Computed values

monoclinic HfO$_2$ (space group #14), S–Sc complex (SO–ScHf), energetically preferred configuration in each charge state by HSE06 (remark: not checked against measurements) → algebraically smallest eigenvalue of P$_{ij}$, the elastic dipole tensor, in the +1 charge state with E$_F$ at the valence-band edge (positive if the crystal expands) 2.9 eV, intermediate principal value of the elastic dipole tensor (positive = expansive) for charge state +1, Fermi level at the VBM 10.5 eV, P$_1$ in the +1 charge state for E$_F$ = E$_v$ (elastic dipole principal values ordered P$_1$ ≥ P$_2$ ≥ P$_3$, positive for dilatation of the crystal) 14.7 eV
elementary step Rh(CH$_2$CHCH$_2$)$_3$* → Rh(CH$_2$CHCH$_2$)$_2$* + CH$_2$CHCH$_2$* on Rh(211) at an O precoverage of 7.9 nm⁻², A = 1.78 nm² by rev-vdW-DF2 → transition-state Rh–C bond length for the bond being broken 2.73 Å, imaginary frequency of the transition state (magnitude, rigid slab) 209 cm⁻¹, net QTAIM charge on the adsorbate in the transition state 0.34 e, ZPE correction to the forward barrier -0.04 eV
partially Cl-substituted H–Si(111), one H per top Si atom before 5.2 H→Cl exchanges per nm², one impact of a neutral 25 eV Ar atom, normal incidence at 0 K, aimed 0.1 Å off the highest Si, the path missing an H 1.5 Å above the top by 0.10 Å and a top-level Si by 0.10 Å, z measured downward from the host's highest atom, negative above it by r²SCAN molecular dynamics (remark: one trajectory, not a mean) → kinetic energy of the target slab 1.2 fs into the simulation 0.00 eV, kinetic energy of the target slab 7.1 fs into the simulation 0.00 eV, kinetic energy of the target slab 13 fs into the simulation 0.03 eV, kinetic energy of the target slab 19 fs into the simulation 0.47 eV, kinetic energy of the target slab 22.2 fs into the simulation 2.38 eV, kinetic energy of the target slab 26.2 fs into the simulation 9.29 eV
regular Si-Si bond with added OH near the interface of Si4O5N2 on Si(001), 1.0 angstroms inside the silicon from interface 1 by r2SCAN (remark: one site in one model; a lower structure may be missing; the defect moves or rebonds away from this site; not checked against measurements) → E$_b$ relative to an isolated OH radical (positive if bound), E$_F$ at the conduction-band minimum of Si 3.73 eV
CH$_2$NH$_2$(a) → CHNH$_2$(a) + H(a) on Ti$_5$Si$_3$(0001)-Si/Ti by optB88-vdW//rev-vdW-DF2 (remark: not checked against measurements; the program warned about an electronic state) → reaction energy with each species adsorbed separately -0.70 eV
GaAs(110) (clean surface), N atom (in C6H18N3Ti; bonded to 2 C and Ti; one of 2 alike) of the adsorbed product of the step Ti(NMe2)4 → Ti(NMe2)3* + NMe2*, adsorbate coverage of 0.74 per nm² by r²SCAN on r²SCAN+rVV10 geometries (remark: the product may have lower forms; less sure, as electrons probably drifted into a level that the hole pulls down) → Bader charge of N with the core hole (hole charge included) -1.18 e, increase in the adsorbate's Bader electron population with the core hole (an overestimate of the charge transfer) 0.35
short-circuited Mo(110)/ZrO$_2$(001)/Mo(110) capacitor with a polar Pca2_1 film, 8 cation planes thick, bcc Mo strained to fit the film, abrupt single-domain model, polarization counted from cubic fluorite, with 1/2 F added for each outermost cation at its top interface by RPBE on r²SCAN+rVV10 geometries (remark: not checked against measurements) → change in mean electron barrier of both interfaces on polarization reversal (P$_{up}$ − P$_{down}$) 0.04 eV, E$_{up}$ − E$_{down}$ per unit area -0.18 J/m^2
cleavage of one Br atom from adsorbed SiH$_2$Br to form SiH$_2$* and Br* on the Sc/Si termination of ScSi(010) (axes chosen so that c < a < b) by r²SCAN+rVV10//rev-vdW-DF2 (remark: not checked against measurements; a bond is so stretched that an adsorbate may be little more than its pieces) → reaction energy with each species adsorbed separately -0.82 eV
bare NiSi(010), in the setting Pnma, whose b is the shortest axis, surface Ni atom (bonded to 4 Si, and to Cl of the adsorbate; 0.1 Å above the adsorbate-free surface's top heavy atom) beside intact adsorbed WCl5, coverage 0.89 per nm² by r²SCAN+rVV10 (remark: the thin slab distorts; the surface is metastable, as it has a lower form; at best metastable, as a reacted form is lower) → shortest Ni-Si bond distance 2.24 Å, maximum Ni–Si bond length 2.39 Å, d(Ni–Cl_ads) 2.37 Å
amorphous phase of GeSe, reaction Ge-Ge + H2 → Ge-H + H-Ge of one molecule with one Ge-Ge bond, at one 2.52 Å bond picked as typical, with the attacked Ge bonded to 4 Ge, and the leaving Ge to 2 Se and 2 Ge at angles of 85°, 114° and 120° to the bond, in the product by r²SCAN+rVV10 (remark: a learned potential made the glass; other bonds change too) → distance between the attacked and leaving Ge atoms 3.76 Å, distance between the attacked Ge and the attacking H of the molecule 1.54 Å, r(attacking H···transferred H) 2.04 Å, internuclear distance r from the migrating H to the leaving-group Ge 1.55 Å
the reaction 21/5 CuAl(s) + [CuI]3(g) → 4/5 Cu9Al4(s) + AlI3(s) by r²SCAN+rVV10//rev-vdW-DF2 (remark: this method missed its lab check, putting depositions too far uphill) → ΔE$_{el}$ for the reaction -4.36 eV, reaction free energy ΔG(T = 200 °C, p$_i$ = 1 bar for each gas) -3.38 eV, reaction free energy ΔG(T = 300 °C, p$_i$ = 1 bar for each gas) -3.19 eV, reaction free energy ΔG(T = 400 °C, p$_i$ = 1 bar for each gas) -3.01 eV
MoO2Br2 adsorbed on Si-terminated Mo3Si(110) precovered with 20.7 Si per nm², 1.35 nm² cell by rev-vdW-DF2 (remark: the surface itself rearranges; the layer rearranges into a lower form than its reference; an adsorbed state may be short-lived; the layer is metastable) → smallest bond length between Mo of the adsorbate and Si of the surface 2.58 Å, smallest bond length between Br of the adsorbate and Si of the surface 2.34 Å, smallest bond length between O of the adsorbate and Si of the surface 1.65 Å, longest Mo-Br bond length in the adsorbate 2.94 Å, longest Mo-O bond length in the adsorbate 1.97 Å
hydroxyl-terminated α-Al$_2$O$_3$(0001) at a bridging OH coverage of 15.3 nm⁻², C atom (in a molecule with no bond to the surface; bonded to 3 H and N; one of 2 alike) of intact adsorbed SiMe3(NMe2), adsorbate coverage of 0.73 per nm² by r²SCAN ΔSCF on r²SCAN+rVV10 geometries (remark: its lab check passed, but had no case like this) → C 1s binding energy (referenced to the vacuum level of the adsorbate-free surface, calibrated to one measured line) 290.42 eV
Ge_i in amorphous Si$_2$N$_2$O, in charge state +1, E$_F$ = (E$_{VBM}$ + E$_{CBM}$)/2, averaged over the most favourable site per cell by r²SCAN+rVV10 on r²SCAN geometries (remark: not checked against measurements; a learned potential made the glass; the guest binds to a flaw of the glass in some cells) → dissolution energy relative to bulk Ge 2.44 eV, E$_{sol}$ vs. isolated Ge atom -1.62 eV
Ge substituting for Ni in amorphous Ni$_{55}$W$_{45}$, averaged over sites by r2SCAN (remark: not checked against measurements; a learned potential made the glass; only 2 sites gave a value; sites were chosen for an easy hop of the host's atom) → impurity–vacancy binding energy with a neighboring V_Ni (positive values mean attraction) 0.13 eV, migration energy for exchange with a neighbouring Ni vacancy 0.98 eV
one Ar atom on free-standing pristine monolayer 1H-WSe2, in its well within the opening by HSE06-D3(BJ) on r²SCAN+rVV10 geometries (remark: bonds of the sheet break open; new bonds form within the sheet) → largest antiparallel local magnetic moment (magnitude, within the PAW sphere) 0.50 μB, largest on-site moment in the PAW sphere, magnitude 0.50 μB, calculated Γ–Γ electronic gap with 81 membrane atoms per supercell 1.07 eV
TiAl (space group #123), CuAu-type (L1₀), relaxed shear in the (111)[1-10] slip system by r2SCAN (remark: run without spin, though a magnetic state lies lower at the highest stress) → minimum acoustic wave modulus ρv_min² (21% shear strain) 4.4 GPa
MFM capacitor at 0 V (ferroelectric: tetragonal P4mm PbTiO$_3$ (001), both electrodes: Au (001)), 16 cation planes thick, ending in TiO$_2$ below and PbO above, fcc Au strained to fit the film, abrupt single-domain model, polarized toward the top interface by HSE06 band edges on the r²SCAN+rVV10 line-up (remark: this method missed its lab check; the electrode is strained by up to 5.7%) → E$_C$ − E$_F$ at the interface that the polarisation points away from 1.66 eV, electron barrier Φ$_e$ at the interface with positive bound polarization charge 0.85 eV, φ$_{Bp}$ at the interface where P points from the electrode into the film 1.23 eV, φ$_{Bp}$ at the interface where P points from the film into the electrode 2.05 eV
gas-phase ligand exchange CoCp2 + Al(CH3)3 → Co(CH3)Cp + Al(CH3)2Cp by transition-state theory with Eckart tunneling on r²SCAN-D4//ωB97X-D3(BJ) (remark: not checked against measurements; in ωB97M-V at 300 °C it's limited by the products' separation, so only an upper bound; needs a change of spin, so may be far slower; another path, which needs no crossing of spins, may set the rate) → quartet-channel log₁₀[k$_{HPL}$/(cm³ molecule⁻¹ s⁻¹)] at 100 °C -27.4, quartet-channel log₁₀[k$_{HPL}$/(cm³ molecule⁻¹ s⁻¹)] at 200 °C -23.2, quartet-channel log₁₀[k$_{HPL}$/(cm³ molecule⁻¹ s⁻¹)] at 300 °C -20.5, quartet-channel log₁₀[k$_{HPL}$/(cm³ molecule⁻¹ s⁻¹)] at 400 °C -19.0
bare Co(0001), surface Co atom (bonded to 9 Co, and to W of the adsorbate; 0.1 Å below the adsorbate-free surface's top heavy atom) beside the adsorbed product of the step WCl5 → WCl4* + Cl*, coverage 1.19 per nm² by PBEsol ΔSCF on r²SCAN+rVV10 geometries (remark: its lab check passed, but had no case like this; the program warned about the relaxation's electronic state; its calibration, in a metal, may not carry over; the product may have lower forms; about the mean of a spin-split line) → Co 2p3/2 BE (vs. E$_F$, one-point calibration to experiment) 778.65 eV
germanium (100)-(2×1) with a single chlorine on each dimer atom, after 1.6 Cl per nm² are replaced by fluorine, cell area 1.28 nm² by r²SCAN+rVV10 (remark: from a provisional projection) → mean ICOHP for F-Ge pairs where the added F binds to 1 Ge -7.03 eV, mean ICOBI per F–Ge bond, added F with 1 Ge neighbours 0.69
AlN, C–Ga complex (CN–GaAl), energetically preferred configuration in each charge state by HSE06 (remark: not checked against measurements) → algebraically smallest eigenvalue of P$_{ij}$, the elastic dipole tensor, in the -1 charge state with E$_F$ at the valence-band edge (positive if the crystal expands) 2.1 eV, intermediate principal value of the elastic dipole tensor (positive = expansive) for charge state -1, Fermi level at the VBM 12.1 eV, P$_1$ in the -1 charge state for E$_F$ = E$_v$ (elastic dipole principal values ordered P$_1$ ≥ P$_2$ ≥ P$_3$, positive for dilatation of the crystal) 12.1 eV
amorphous In-Ga oxide (In:Ga = 1:5), O atom (bonded to 3 Ga; 3.16 Å from the defect) at interstitial H (charge -1; as a hydroxyl; nearest metals Ga at 2.6 Å, In at 2.7 Å, Ga at 2.8 Å, Ga at 2.9 Å and Ga at 3.2 Å) by HSE06 on r²SCAN geometries (remark: such values missed their lab check; a learned potential made the glass; metals trap two of the electrons, and in HSE06 such forms are almost never as stable as charge +1; includes a lasting rearrangement of the glass) → ¹⁷O C_Q 5.72 MHz
hydroxyl-terminated wurtzite ZnO(0001) with bridging OH at a surface density of 5.6 nm⁻², surface Zn atom (bonded to 4 O; 1.3 Å below the adsorbate-free surface's top heavy atom; one of 3 alike) beside intact adsorbed Hf(NMe2)4, adsorbate coverage of 0.92 per nm² by r²SCAN ΔSCF on r²SCAN+rVV10 geometries (remark: its lab check passed, but had no case like this; the slab has an unscreened polarization field; the slab's own field lowers the top's lines by roughly 0.2 eV against the substrate's; a bond of the surface opens; less sure, as electrons probably drifted into a level that the hole pulls down) → Zn 2p3/2 BE shift from the substrate signal 0.48 eV
P21/c Hf$_{0.5}$Zr$_{0.5}$O$_2$ with 12.5% of the cations replaced by Ga, charge-balanced by O vacancies at 3.12% site concentration, coherent with the (001) plane of the polar phase at 0% biaxial strain, in its own most stable orientation, one SQS supercell (Hf$_{14}$Zr$_{14}$Ga$_4$O$_{62}$) by LDA (remark: not checked against measurements) → total energy relative to the ferroelectric orthorhombic (Pca2_1) film -32.9 meV per formula unit
a Si vacancy near the interface of nitrided SiO2 on the polar faces of 4H-SiC, 3.8 Å into the 4H-SiC from interface 2, the C face, (000-1), of 4H-SiC against nitrided SiO2, at a site bonded to 4 C by TASK (remark: one site in one model; the defect moves or rebonds away from this site; its rebonding leaves an atom further out short of a bond; the same calculation in HSE06 missed its lab check) → position of the +2/+1 charge transition level relative to the valence-band maximum of 4H-SiC 0.96 eV, position of the +1/-1 charge transition level relative to the valence-band maximum of 4H-SiC 1.42 eV
A-type La$_2$O$_3$, Zr atom occupying a La lattice site (ZrLa), charge -1, atom: Zr with 5 O at 2.07 to 2.24 Å, part of the defect by PBEsol ΔSCF on r²SCAN geometries (remark: such values missed their lab check, which had only other elements) → Zr 3d core-level binding energy shift relative to substitutional Zr on the La site in charge state +1 -1.54 eV
monoclinic ZrO$_2$, Rh atom occupying a Zr lattice site (RhZr), charge +2, spin 3/2, about C1 symmetry, nucleus: O with 1 Rh at 1.83 Å and 2 Zr at 2.29 to 2.56 Å, 1.83 Å from the atom with the most spin by DD-PBE0 on HSE06 geometries (remark: a lower, rearranged state exists) → ¹⁷O A$_{iso}$ -14.3 MHz, ¹⁷O anisotropic hfi parameter (A∥ − a)/2 15.0 MHz, ¹⁷O quadrupole coupling constant -2.98 MHz, atomic spin population (Voronoi partitioning) 0.551 electrons
wurtzite-type AlN with magnesium substituted on 8.33% and hafnium on 8.33% of the cation sites, (0001) epitaxial film, biaxial strain of -1%, alloy modelled by one Al$_{40}$Mg$_4$Hf$_4$N$_{48}$ SQS, spatially uniform P reversal passing through hexagonal BN-like layers by r2SCAN (remark: the same calculation in r2SCAN+rVV10 missed its lab check; real films switch at far lower fields) → forward intrinsic coercive field (maximum-slope estimate from the switching path) 33.9 MV/cm, intrinsic E$_c$ from the steepest slope of the path (backward) 32.9 MV/cm
single-layer MoS$_2$, one impact of a neutral 5 eV O atom, 0° incidence, targeted 0.1 Å from the highest Mo, straight-line path 1.77 Å from one top-layer S atom and 1.80 Å from another, 0 K slab, z positive into the surface from the host's highest atom by r²SCAN molecular dynamics (remark: the total energy wasn't well conserved; one trajectory, not a mean) → kinetic energy of the target slab 1.2 fs into the simulation 0.00 eV, kinetic energy of the target slab 9.2 fs into the simulation 0.00 eV, kinetic energy of the target slab 17.3 fs into the simulation 0.00 eV, kinetic energy of the target slab 25.8 fs into the simulation 0.04 eV, kinetic energy of the target slab 35.2 fs into the simulation 0.30 eV, kinetic energy of the target slab 50 fs into the simulation 2.55 eV
orthorhombic Hf$_{0.5}$Zr$_{0.5}$O$_2$ slab between the (111) surfaces of two TiN electrodes, with a further 5.6 O atoms per square nanometre, N atom (bonded to 6 Ti at 2.15 to 2.17 Å; 3.0 Å from the defect's centre; 3.5 Å into the electrode from the electrode's outer plane that the polarization points away from) at O on N's site (3.5 Å into the electrode from the electrode's outer plane that the polarization points towards) in a stack by LAK ΔSCF on r²SCAN geometries (remark: atoms' shifts narrowly missed their lab check; one small model of the interface; the oxide has a head-to-head domain wall) → Fermi-level-referenced N 1s binding energy (calibrated with one measured line) 396.92 eV, shift in the nitrogen 1s binding energy from its average in the interior of the electrode in the structure without the defect 0.02 eV
BP (F-43m) with Ge on 1.56% of the P sites (6.7×10²⁰ cm⁻³), periodic array of neutral dopants, at the undoped r2SCAN lattice, no spin-orbit coupling by LAK on r²SCAN geometries (remark: not checked against measurements) → energy shift upon doping of the lowest component of the split valence band maximum -0.647 eV, Bloch spectral weight of the lowest level of the split VBM 10 %, change in energy with doping of the next-to-lowest level arising from valence band edge splitting 0.144 eV, weight of the second-lowest split VBM level in the spectral function 89 %